DFT results

β-Si3N4(10-10) with 4.5 NH2 and 4.5 NH per nm², after Cl-for-NH2 exchange at 1.5 per nm², surface unit cell of 1.32 nm² | rev-vdW-DF2//r²SCAN+rVV10 | vacuum level shift relative to the unmodified surface, referenced to the electrostatic potential deep in the slab 0.58 eV
Br/InP(110) with 1.4 Br atoms nm⁻² adsorbed on the originally clean surface, surface unit cell of 1.47 nm² | RPBE//r²SCAN+rVV10 (remark: r2SCAN+rVV10 missed its lab check on level shifts) | vacuum level shift relative to the unmodified surface, referenced to the electrostatic potential deep in the slab 0.38 eV
AlN(0001) with every outermost Al singly capped (OH:H2O = 3:1), after adsorptive uptake of 4.0 HF nm⁻², surface unit cell of 1.00 nm² | RPBE//r²SCAN+rVV10 (remark: a rebuilt layer, which a real surface needn't reach; the polar slab has an unscreened field; the starting surface has a lower form) | vacuum level shift relative to the unmodified surface, referenced to the electrostatic potential deep in the slab 0.75 eV
fluorinated anatase TiO2(101), with 5.2 terminal F and 5.2 bridging F per nm², after adsorbing 5.2 HF per nm², surface unit cell of 1.16 nm² | r²SCAN+rVV10 (remark: a rebuilt layer, which a real surface needn't reach) | vacuum level shift relative to the unmodified surface, referenced to the electrostatic potential deep in the slab -0.43 eV
tetragonal SrTiO3(001) surface with TiO2 termination, bare to begin with, plus 5.0 adsorbed HBr per nm², surface unit cell of 1.21 nm² | r²SCAN+rVV10 (remark: a rebuilt layer, which a real surface needn't reach) | vacuum level shift relative to the unmodified surface, referenced to the electrostatic potential deep in the slab 1.31 eV
initially bare 4H-SiC(11-20), after adsorbing 14.9 F per nm², 1.07 nm² cell | RPBE//r²SCAN+rVV10 (remark: a rebuilt layer, which a real surface needn't reach; r2SCAN+rVV10 missed its lab check on level shifts) | vacuum level shift relative to the unmodified surface, referenced to the electrostatic potential deep in the slab 1.91 eV
NH2/H-terminated GaN(10-10) (NH2 on every top Ga, H on every top N) with 6.1 HF nm⁻² adsorbed, surface unit cell of 0.99 nm² | r²SCAN+rVV10 | vacuum level shift relative to the unmodified surface, referenced to the electrostatic potential deep in the slab 0.26 eV
bixbyite-type Y2O3(111) prehydroxylated with 3.1 OH/nm² in bridge sites, after uptake of 2.1 HCl/nm², surface unit cell of 1.94 nm² | HSE06//r²SCAN+rVV10 (remark: a rebuilt layer, which a real surface needn't reach) | vacuum level shift relative to the unmodified surface, referenced to the electrostatic potential deep in the slab 0.26 eV
diamond(111), with one H on each top C atom, after adsorbing 2.3 O per nm², 0.88 nm² cell | r²SCAN+rVV10 (remark: this method missed its lab check on level shifts) | vacuum level shift relative to the unmodified surface, referenced to the electrostatic potential deep in the slab 0.27 eV
MgO(111) pre-hydroxylated to 13.1 bridging OH/nm², with 6.6 OH/nm² subsequently displaced by F, surface unit cell of 0.92 nm² | RPBE//r²SCAN+rVV10 | vacuum level shift relative to the unmodified surface, referenced to the electrostatic potential deep in the slab 1.75 eV
initially bare rutile GeO2(110), after replacing 3.7 O per nm² by S, 1.07 nm² cell | rev-vdW-DF2//r²SCAN+rVV10 (remark: a rebuilt layer, which a real surface needn't reach; sensitive to the slab's thickness) | vacuum level shift relative to the unmodified surface, referenced to the electrostatic potential deep in the slab -0.22 eV
initially bare Si(111), with adatoms and rest atoms (2×2), after adsorbing 5.9 HF per nm², 1.53 nm² cell | RPBE//r²SCAN+rVV10 (remark: a rebuilt layer, which a real surface needn't reach; r2SCAN+rVV10 missed its lab check on level shifts) | vacuum level shift relative to the unmodified surface, referenced to the electrostatic potential deep in the slab 0.63 eV
initially bare α-quartz SiO2(0001), closed by siloxane bridges, after replacing 3.5 O per nm² by S, surface unit cell of 1.44 nm² | HSE06//r²SCAN+rVV10 | vacuum level shift relative to the unmodified surface, referenced to the electrostatic potential deep in the slab -0.06 eV
Cl/In0.5Ga0.5As(110) with 11.0 Cl atoms nm⁻² adsorbed on the originally clean surface, surface unit cell of 1.46 nm² | RPBE//r²SCAN+rVV10 (remark: a rebuilt layer, which a real surface needn't reach; r2SCAN+rVV10 missed its lab check on level shifts; the alloy is an ordered stand-in) | vacuum level shift relative to the unmodified surface, referenced to the electrostatic potential deep in the slab 1.83 eV
wurtzite ZnO(10-10) (initially clean) at a coverage of 3.0 HCl/nm², surface unit cell of 1.34 nm² | RPBE//r²SCAN+rVV10 | vacuum level shift relative to the unmodified surface, referenced to the electrostatic potential deep in the slab 0.48 eV
a rearranged form of bare monoclinic ZrO2(001), after adsorbing 5.6 HBr per nm², 1.07 nm² cell | RPBE//r²SCAN+rVV10 (remark: a rebuilt layer, which a real surface needn't reach) | vacuum level shift relative to the unmodified surface, referenced to the electrostatic potential deep in the slab 0.38 eV
Ge(110), with one H on each top Ge atom, after replacing 0.7 H per nm² by Cl, 1.36 nm² cell | r²SCAN+rVV10 (remark: this method missed its lab check on level shifts) | vacuum level shift relative to the unmodified surface, referenced to the electrostatic potential deep in the slab 0.24 eV
initially bare a-Al2O3 after replacement of 5.4 O/nm² with Cl (2 Cl per O replaced), surface unit cell of 1.11 nm² | RPBE//r²SCAN+rVV10 (remark: a rebuilt layer, which a real surface needn't reach; one patch of a glass that a learned potential made) | vacuum level shift relative to the unmodified surface, referenced to the electrostatic potential deep in the slab 1.57 eV
initially bare hexagonal La2O3(0001), after adsorbing 11.6 HBr per nm², 1.20 nm² cell | HSE06//r²SCAN+rVV10 (remark: a rebuilt layer, which a real surface needn't reach) | vacuum level shift relative to the unmodified surface, referenced to the electrostatic potential deep in the slab 2.08 eV
initially bare rutile SnO2(110), after adsorbing 7.0 HF per nm², 1.29 nm² cell | r²SCAN+rVV10 (remark: sensitive to the slab's thickness) | vacuum level shift relative to the unmodified surface, referenced to the electrostatic potential deep in the slab 0.45 eV
initially bare Si0.5Ge0.5(100)-p(2×2) with buckled dimers after adsorption of 6.5 O per nm², surface unit cell of 1.23 nm² | HSE06//r²SCAN+rVV10 (remark: a rebuilt layer, which a real surface needn't reach; one random arrangement of the alloy; r2SCAN+rVV10 missed its lab check on level shifts) | vacuum level shift relative to the unmodified surface, referenced to the electrostatic potential deep in the slab -0.43 eV